* SOCl₂ adsorbed on the α-quartz SiO₂ (0001) surface (9.7 geminal silanols nm⁻²), not dissociated, surface concentration 0.70E14 cm-2: rev-vdW-DF2//r2SCAN+rVV10 (remark: the same calculation in r2SCAN+rVV10 missed its lab check) energy of adsorption, negative when adsorption is favorable -0.30 eV
* AsH3 adsorbed on amorphous HfO2 with 6.7 OH per nm², coverage 0.84 per nm², intact: rev-vdW-DF2//r2SCAN+rVV10 (remark: not checked against measurements; one small patch, and a learned potential made the glass) energy of adsorption, negative when adsorption is favorable -0.43 eV
* bare Cu(111), ordered monolayer of the carboxylic acid C13H10O2 (R-COOH → RCOO* + ½ H2, R = biphenyl-4-yl): optB88-vdW on rev-vdW-DF2 geometries (remark: this kind of calculation missed its lab check) coverage Γ of lowest E per molecule (tested at 3.64, 4.55 and 5.21) 4.55 molecules/nm²
* H/Mo(110) adlayer system with atomic H, surface cell area 1.12 nm²: rev-vdW-DF2 (remark: at best metastable in rev-vdW-DF2) Φ(θ = 22.3 nm⁻²) 5.01 eV, average Bader charge per adsorbate at a coverage of 22.3 nm⁻² -0.33 e, Φ(θ = 23.2 nm⁻²) 5.07 eV, average Bader charge per adsorbate at a coverage of 23.2 nm⁻² -0.35 e
* amorphous InGaZnO4 (cooled at 270 K/ps), O atom (bonded to 1 In and 2 Ga at 1.87 to 2.23 Å), defect-free, quenched sample 1: LAK on r2SCAN geometries (remark: such values missed their lab check; a learned potential made the glass) C_Q (e²qQ/h) of ¹⁷O 3.41 MHz
* aqueous [Mn(OH)3(H2O)2]⁻, trigonal bipyramidal, sextet: B3LYP-D4/C-PCM with 12 explicit outer waters average Mn–OH bond length 2.079 angstrom, mean Mn–O(water) bond distance 2.326 angstrom, average number of solute–outer water hydrogen bonds with the solute as donor 6, ⟨n_HB⟩ accepted from outer-shell waters 7
* 0.25 ML O(hcp)/Ru(0001)-(2×2), surface Ru atom (bonded to 9 Ru, and to N of the adsorbate; 1.2 Å below the adsorbate-free surface's top heavy atom) beside reacted NF3 (split into FN (on Ru) and 2 × F (on Ru)), surface coverage 0.99 nm⁻²: PBEsol ΔSCF on r2SCAN+rVV10 geometries (remark: its lab check passed, but had no case like this; other products may be lower) BE(Ru 3d5/2) relative to the Fermi edge with single-line experimental calibration 279.70 eV, Ru 3d5/2 chemical shift referenced to the substrate's own Ru 3d5/2 line -0.29 eV
* gas-phase dissociative ionization e⁻ + Sn(dmamp)2 → Sn(dmamp) + dmamp⁺ (rearranged) + 2 e⁻, dmamp: 1-dimethylamino-2-methyl-2-propoxo: PBE0-D3(BJ)//ωB97X-D3(BJ) (remark: not checked against measurements) thermodynamic energy threshold E_thr at 0 K 8.58 eV
* amorphous Si₃N₄ slab bearing 4.3 NH₂ and 4.3 NH per square nanometer of surface, etch step (*N)2SiF2 + HCl(g) → (*N)SiClF2 + *NH (HCl breaking the Si-N back bond; once the site has reacted with 1 HF), at the Si atom initially bonded to two F (1.59, 1.61 Å) and two N (1.73, 1.75 Å), 1.73 Å bond cleaved, 1.16 nm² surface cell: HSE06-D3(BJ)//r2SCAN+rVV10 (remark: not checked against measurements; one patch of a glass that a learned potential made; one site of one small amorphous model; other bonds change too; the surface is metastable, as it has a lower form) ΔE_rxn (separated reactants → product, best site found) -0.86 eV
* an isolated pair of neutral K and Ba atoms, lowest electronic state found, spin-unrestricted: scalar-relativistic Hartree-Fock (remark: unlike r2SCAN's) N_α − N_β at R = 0.3 Å 3, N_α − N_β at R = 1 Å 5, N_α − N_β at R = 1.2 Å 5
* gas-phase reaction Sb(SMe)3 → Sb(SMe)2 + SMe: ωB97M-V//PBE0-D3(BJ) (remark: not checked against measurements) BDE at 298 K 234.7 kJ/mol, ΔG (298 K, 1 bar) 186 kJ/mol, ΔG (500 K, 1 bar) 151 kJ/mol, ΔG (700 K, 1 bar) 116 kJ/mol
* amorphous Al₂O₃ with 7.2 OH/nm², MoO2Cl2 adsorbed on a full inhibitor layer of butylamine (bound by BuNH2 + OH* → C4H10N* + H2O; 3.6 per nm²), less one molecule per cell,, 1.11 nm² supercell: r2SCAN+rVV10 (remark: one patch of a glass that a learned potential made; the slab has a lower form) shortest distance from the molecule's Mo to the surface's O 2.17 angstrom, shortest distance from the molecule's O to the surface's Al 1.99 angstrom, precursor Mo height relative to the top of the undisturbed layer (highest heavy atom) -2.4 angstrom, Bader net charge of the adsorbate -0.24 e